Formula & Case & Functional & Remark & Gibbs energy of the eighth transition state relative to the separated reactants (Si-N breaks, 25 °C) [kJ/mol] & ΔG of the product complex vs. separated reactants (25 °C) [kJ/mol] \\
\hline
attack by water, facilitated by aqueous H2PO4⁻, that cleaves the Si–N linkage of a Si(NH2)2F-NHSiH3 cluster representing silicon nitride & 3 further explicit waters, etchant at 1 mol/L, associative path & r2SCAN-D4/SMD//B3LYP-D4 & this method missed its lab check & -31.9 & -80.2 \\